DFT results

We ran LAK with a full core hole on r2SCAN geometries on an O atom (neighbours Ga at 1.86 Å (which has 4 O), Ga at 1.87 Å (4 O), In at 2.23 Å (5 O)) in amorphous InGaZnO4 of low density (5.24 g/cm³) (defect-free, quenched sample 3, 1 eV broadening, energy scale calibrated to ZnO's measured peak) (remark: not checked against measurements; a learned potential made the glass) and found that its peak cross-section of the O K-edge absorption (1st of 2 peaks) is 1.11 Mb and its peak cross-section of the O K-edge absorption (2nd of 2 peaks) is 1.20 Mb.

When an O atom (neighbours Ga at 1.84 Å (which has 4 O), Zn at 2.01 Å (3 O), Zn at 2.10 Å (4 O), In at 2.21 Å (6 O); 3.74 Å from the defect) at an O vacancy (charge +2; the missing O was bonded to 3 In and 1 Zn; nearest metals In at 2.1 Å, In at 2.2 Å, Zn at 2.4 Å, In at 2.8 Å and Zn at 3.5 Å) in amorphous InGaZnO_x (In/Ga/Zn molar ratio 1/1/2) (1 eV broadening, energy scale calibrated to ZnO's measured peak) is calculated with LAK with a full core hole on r2SCAN geometries (remark: not checked against measurements; a learned potential made the glass; includes a lasting rearrangement of the glass), the peak cross-section of the O K-edge absorption (1st of 4 peaks) is 1.01 Mb, the peak cross-section of the O K-edge absorption (2nd of 4 peaks) is 0.84 Mb, the peak cross-section of the O K-edge absorption (3rd of 4 peaks) is 0.38 Mb and the peak cross-section of the O K-edge absorption (4th of 4 peaks) is 0.33 Mb.

When an O atom (neighbours In at 2.13 Å (which has 5 O), In at 2.15 Å (6 O), In at 2.23 Å (6 O), In at 2.35 Å (6 O)) in a-In2O3 (defect-free, quenched sample 1, 1 eV broadening, energy scale calibrated to ZnO's measured peak) is calculated with r2SCAN with a full core hole (remark: not checked against measurements; a learned potential made the glass), the peak cross-section of the O K-edge absorption (1st of 2 peaks) is 0.98 Mb and the peak cross-section of the O K-edge absorption (2nd of 2 peaks) is 0.90 Mb.

When an O atom (neighbours Zn at 2.04 Å (which has 4 O), Zn at 2.04 Å (5 O), In at 2.11 Å (6 O), In at 2.21 Å (6 O)) in amorphous oxide of In and Zn in the atomic ratio 1:3 (defect-free, quenched sample 2, 1 eV broadening, energy scale calibrated to ZnO's measured peak) is calculated with LAK with a full core hole on r2SCAN geometries (remark: not checked against measurements; a learned potential made the glass), the peak cross-section of the O K-edge absorption (1st of 2 peaks) is 0.85 Mb and the peak cross-section of the O K-edge absorption (2nd of 2 peaks) is 0.94 Mb.

When an O atom (of a hydroxyl; neighbours In at 2.13 Å (which has 5 O), In at 2.25 Å (6 O), In at 2.53 Å (6 O); H at 0.978 Å; 0.98 Å from the defect) at interstitial H (charge +1; as a hydroxyl; nearest metals In at 2.4 Å, In at 2.6 Å, In at 2.7 Å, Zn at 2.7 Å and In at 3.1 Å) in amorphous InGaZnO_x (In/Ga/Zn molar ratio 4/1/1) (1 eV broadening, energy scale calibrated to ZnO's measured peak) is calculated with r2SCAN with a full core hole (remark: not checked against measurements; a learned potential made the glass), the peak cross-section of the O K-edge absorption (1st of 4 peaks) is 1.17 Mb, the peak cross-section of the O K-edge absorption (2nd of 4 peaks) is 1.04 Mb, the peak cross-section of the O K-edge absorption (3rd of 4 peaks) is 0.62 Mb and the peak cross-section of the O K-edge absorption (4th of 4 peaks) is 0.41 Mb.

When an O atom (neighbours Zn at 2.00 Å (which has 4 O), In at 2.04 Å (4 O), Zn at 2.05 Å (4 O)) in amorphous InGaZnO_x (In/Ga/Zn molar ratio 5/1/6) (defect-free, quenched sample 4, 1 eV broadening, energy scale calibrated to ZnO's measured peak) is calculated with r2SCAN with a full core hole (remark: not checked against measurements; a learned potential made the glass), the peak cross-section of the O K-edge absorption (1st of 3 peaks) is 1.03 Mb, the peak cross-section of the O K-edge absorption (2nd of 3 peaks) is 0.73 Mb and the peak cross-section of the O K-edge absorption (3rd of 3 peaks) is 0.45 Mb.

When the mean spectrum of 8 random O atoms in amorphous InGaZnO_x (In/Ga/Zn molar ratio 1/3/6) (defect-free, quenched sample 1, 1 eV broadening, energy scale calibrated to ZnO's measured peak) is calculated with r2SCAN with half a core hole (remark: not checked against measurements; a learned potential made the glass), the peak cross-section of the O K-edge absorption (1st of 2 peaks) is 0.92 Mb and the peak cross-section of the O K-edge absorption (2nd of 2 peaks) is 1.05 Mb.

We ran LAK with a full core hole on r2SCAN geometries on an O atom (of a hydroxyl; neighbours Ga at 2.05 Å (which has 5 O), In at 2.28 Å (5 O), In at 2.34 Å (6 O); H at 0.991 Å; 0.99 Å from the defect) at interstitial H (charge +1; as a hydroxyl; nearest metals Ga at 2.4 Å, Zn at 2.6 Å, In at 2.6 Å, Ga at 2.7 Å and Zn at 2.9 Å) in amorphous InGaZnO_x (In/Ga/Zn molar ratio 1/3/2) (1 eV broadening, energy scale calibrated to ZnO's measured peak) (remark: not checked against measurements; a learned potential made the glass) and found that its peak cross-section of the O K-edge absorption (1st of 3 peaks) is 1.19 Mb, its peak cross-section of the O K-edge absorption (2nd of 3 peaks) is 1.16 Mb and its peak cross-section of the O K-edge absorption (3rd of 3 peaks) is 0.74 Mb.

We ran LAK with a full core hole on r2SCAN geometries on an O atom (neighbours Zn at 2.00 Å (which has 4 O), Zn at 2.01 Å (4 O), In at 2.09 Å (5 O), In at 2.25 Å (6 O)) in amorphous oxide of In and Zn in the atomic ratio 1:1 (defect-free, quenched sample 4, 1 eV broadening, energy scale calibrated to ZnO's measured peak) (remark: not checked against measurements; a learned potential made the glass) and found that its peak cross-section of the O K-edge absorption (1st of 2 peaks) is 0.98 Mb and its peak cross-section of the O K-edge absorption (2nd of 2 peaks) is 0.87 Mb.

We ran LAK with a full core hole on r2SCAN geometries on an O atom (neighbours Zn at 1.93 Å (which has 4 O), In at 2.04 Å (5 O), In at 2.20 Å (6 O)) in amorphous InGaZnO_x (In/Ga/Zn molar ratio 1/2/1) (defect-free, quenched sample 1, 1 eV broadening, energy scale calibrated to ZnO's measured peak) (remark: not checked against measurements; a learned potential made the glass) and found that its peak cross-section of the O K-edge absorption (1st of 2 peaks) is 1.06 Mb and its peak cross-section of the O K-edge absorption (2nd of 2 peaks) is 0.55 Mb.

When an O atom (neighbours In at 2.12 Å (which has 5 O), In at 2.16 Å (6 O), In at 2.21 Å (6 O), In at 2.25 Å (7 O)) in amorphous InGaZnO_x (In/Ga/Zn molar ratio 2/1/2) (defect-free, quenched sample 1, 1 eV broadening, energy scale calibrated to ZnO's measured peak) is calculated with r2SCAN with a full core hole (remark: not checked against measurements; a learned potential made the glass), the peak cross-section of the O K-edge absorption (1st of 3 peaks) is 1.33 Mb, the peak cross-section of the O K-edge absorption (2nd of 3 peaks) is 0.71 Mb and the peak cross-section of the O K-edge absorption (3rd of 3 peaks) is 0.44 Mb.

We ran LAK with a full core hole on r2SCAN geometries on an O atom (neighbours Ga at 1.85 Å (which has 4 O), Zn at 2.04 Å (4 O), In at 2.19 Å (6 O)) in amorphous InGaZnO_x (In/Ga/Zn molar ratio 3/1/2) (defect-free, quenched sample 1, 1 eV broadening, energy scale calibrated to ZnO's measured peak) (remark: not checked against measurements; a learned potential made the glass) and found that its peak cross-section of the O K-edge absorption (the only peak) is 1.05 Mb.

When an O atom (of a hydroxyl; neighbours Ga at 1.90 Å (which has 4 O), Zn at 1.99 Å (4 O); H at 0.966 Å; 0.97 Å from the defect) at interstitial H (charge +1; as a hydroxyl; nearest metals Ga at 2.4 Å, Zn at 2.5 Å, Zn at 2.6 Å, Zn at 3.1 Å and Ga at 3.2 Å) in amorphous InGaZnO_x (In/Ga/Zn molar ratio 5/1/3) (1 eV broadening, energy scale calibrated to ZnO's measured peak) is calculated with LAK with a full core hole on r2SCAN geometries (remark: not checked against measurements; a learned potential made the glass; includes a lasting rearrangement of the glass), the peak cross-section of the O K-edge absorption (1st of 3 peaks) is 1.40 Mb, the peak cross-section of the O K-edge absorption (2nd of 3 peaks) is 0.83 Mb and the peak cross-section of the O K-edge absorption (3rd of 3 peaks) is 0.43 Mb.

When an O atom (neighbours Ga at 1.79 Å (which has 4 O), Zn at 1.93 Å (4 O), Zn at 1.94 Å (4 O); 3.59 Å from the defect) at an O vacancy (charge +2; the missing O was bonded to 1 In, 1 Ga and 2 Zn; nearest metals Ga at 2.0 Å, Zn at 2.1 Å, Zn at 2.6 Å, In at 2.7 Å and Zn at 3.2 Å) in amorphous In-Ga-Zn oxide (In:Ga:Zn = 1:1:4) (1 eV broadening, energy scale calibrated to ZnO's measured peak) is calculated with LAK with a full core hole on r2SCAN geometries (remark: not checked against measurements; a learned potential made the glass; includes a lasting rearrangement of the glass), the peak cross-section of the O K-edge absorption (1st of 2 peaks) is 0.63 Mb and the peak cross-section of the O K-edge absorption (2nd of 2 peaks) is 1.07 Mb.

We ran r2SCAN with half a core hole on an O atom (of a hydroxyl; neighbours In at 2.20 Å (which has 5 O), In at 2.27 Å (6 O), In at 2.42 Å (6 O); H at 0.970 Å; 0.97 Å from the defect) at interstitial H (charge +1; as a hydroxyl; nearest metals In at 2.6 Å, In at 2.7 Å, In at 2.7 Å, Zn at 2.8 Å and Ga at 3.2 Å) in amorphous InGaZnO_x (In/Ga/Zn molar ratio 2/1/1) (1 eV broadening, energy scale calibrated to ZnO's measured peak) (remark: not checked against measurements; a learned potential made the glass) and found that its peak cross-section of the O K-edge absorption (1st of 4 peaks) is 1.14 Mb, its peak cross-section of the O K-edge absorption (2nd of 4 peaks) is 0.81 Mb, its peak cross-section of the O K-edge absorption (3rd of 4 peaks) is 1.00 Mb and its peak cross-section of the O K-edge absorption (4th of 4 peaks) is 0.61 Mb.

When an O atom (neighbours Ga at 1.86 Å (which has 4 O), Ga at 1.88 Å (4 O), Ga at 1.94 Å (6 O)) in a-Ga2O3 (defect-free, quenched sample 2, 1 eV broadening, energy scale calibrated to ZnO's measured peak) is calculated with r2SCAN with half a core hole (remark: not checked against measurements; a learned potential made the glass), the peak cross-section of the O K-edge absorption (1st of 3 peaks) is 1.25 Mb, the peak cross-section of the O K-edge absorption (2nd of 3 peaks) is 1.32 Mb and the peak cross-section of the O K-edge absorption (3rd of 3 peaks) is 0.43 Mb.